Simulation summary

Calculations on MnCo2Al3 in P4/mmm with AM05 yield a density of states within about 0.4 eV of the Fermi level of 0.551 states/eV per atom, a spin polarisation near the Fermi level of -22.42 % and a largest spin moment on one atom of 1.941 μB. With DFT-r2SCAN, we obtain for the Fe_Co defect (site 1 of 5) in Mn3Co5Ni2 in P4mm (20% Fe doping) (remark: not the ground state) a density of states within about 0.4 eV of the Fermi level of 0.668 states/eV per atom and a largest spin moment on one atom of 3.511 μB. With DFT-r2SCAN, we obtain for a neutral Sr interstitial in SrMg2Sn2 in P4/nmm (30-atom cell) a density of states within about 0.4 eV of the Fermi level of 0.154 states/eV per atom. Calculations on the Bi_Ti defect in Ba3ScTi2O9 in P-3m1 (sublattice concentration 1/4) with DFT-PBEsol yield a density of states within about 0.4 eV of the Fermi level of 0.420 states/eV per atom, a spin polarisation near the Fermi level of -10.72 %, a net spin moment of the cell of 0.610 μB and a largest spin moment on one atom of 0.095 μB. Calculations on Cd substituting for Zn (next to 3 Hf, 8 Ni and 3 Zn) in HfNi3Zn2 in P-3m1 (1 in 12) with AM05 yield a density of states within about 0.4 eV of the Fermi level of 0.601 states/eV per atom. With r2SCAN+SOC, we obtain for the Cd_Ag defect in Sc3AgIn2 in P-3m1 (sublattice concentration 1/6) a density of states within about 0.4 eV of the Fermi level of 0.737 states/eV per atom. With DFT-PBEsol, we obtain for a neutral In vacancy in In2GaP2As in P-3m1 (24-atom cell) a density of states within about 0.4 eV of the Fermi level of 0.459 states/eV per atom. With DFT-PBEsol, we obtain for YScRhPt in P4mm a density of states within about 0.4 eV of the Fermi level of 0.564 states/eV per atom. Calculations on Ni substituting for Rh in W2RhCo in I4/mmm (1 in 8) with DFT (LDA) yield a density of states within about 0.4 eV of the Fermi level of 0.664 states/eV per atom. With DFT-r2SCAN, we obtain for Y substituting for La in CaLa2Pd3 in P4/mmm (1 in 8) a density of states within about 0.4 eV of the Fermi level of 0.579 states/eV per atom. With HLE17, we obtain for P substituting for As in VMn2As in Fm-3m (1 in 8) a density of states within about 0.4 eV of the Fermi level of 0.351 states/eV per atom. With r2SCAN+rVV10, we obtain for the neutral Al_Ag defect in TiCoAgAl in P4mm (32-site supercell) a density of states within about 0.4 eV of the Fermi level of 0.595 states/eV per atom, a spin polarisation near the Fermi level of 33.25 %, a net spin moment of the cell of 8.621 μB and a largest spin moment on one atom of 0.962 μB.